crystal  symmetry  theory  result
trigonal CaAg2Te2  P-3m1, #164  r2SCAN+SOC  intrinsic carrier concentration n_i at T = 900 K 7.3e+15 cm⁻³
monoclinic Mg2Cd2TeSe3  C2, #5  r2SCAN+rVV10  formation energy per atom -1.0 eV atom⁻¹